First-principles data

| Formula | Symmetry | System | Method | Remark | Result |
|---|---|---|---|---|---|
| K3Zn2F7 | I4/mmm | +0.8% biaxial strain in the (100) plane | HSE06 | - | computed direct gap Eg,dir 7.912 eV |
| RbPN₂ | #140 | - | PET-OMat-S+D3(BJ) (machine-learned potential) | - | Debye temperature from elastic constants 217.5 K |
| MgSc2CSn | P4/mmm | - | r²SCAN | doubtful | ab-plane electron-phonon resistivity at room temperature 26.98 micro-ohm cm; ρc (phonon-limited, 300 K) 18.25 micro-ohm cm; λep 0.090; conduction-electron mean free path at room temperature 30.32 nm |
| ScYN₂ | #59 | - | PET-OMat-S (machine-learned potential) | without LO-TO splitting | highest phonon wavenumber at q = 0 (without LO–TO splitting) 563 cm-1 |